crystal	symmetry	system	functional	result
PdAl	Pmmn	on the lattice of NiAl	PET-OMat-S (machine-learned potential)	softest optical mode frequency at q = 0 (negative if unstable) 115.3 cm^-1
ordered In0.75Ga0.25TeI	P1	-	HSE06+D3(BJ)	calculated E_g 1.74 eV